First-principles data

[HSE] theta-Al2O3 (C2/m), F on O's site next to Mg on Al's site, charge -1, spin 1/2, on the O site with 3 Al at a mean 1.83 Å and the Al site with 6 O at a mean 1.93 Å, about C1 symmetry, nucleus: Mg with 5 O at 1.97 to 2.16 Å and 1 F at 2.14 Å, part of the defect, 3.23 Å from the atom with the most spin (remark: this charge is never the stable one; the isotropic part lacks core polarization): magnesium-25 hyperfine interaction along the principal axis of weakest coupling = -3.03 MHz, ²⁵Mg A-tensor eigenvalue ranked second by absolute value = -3.07 MHz, ²⁵Mg principal hyperfine coupling constant of largest magnitude = -4.37 MHz
[HSE] MgO (Fm-3m), Cr on Mg's site, charge +2, spin 1, about C2h symmetry, nucleus: Mg with 6 O at 2.06 to 2.14 Å, 3.01 Å from the atom with the most spin, mean of 8 alike (remark: the isotropic part lacks core polarization): magnesium-25 hyperfine interaction along the principal axis of weakest coupling = -0.57 MHz, ²⁵Mg A-tensor eigenvalue ranked second by absolute value = -0.58 MHz, ²⁵Mg principal hyperfine coupling constant of largest magnitude = -1.19 MHz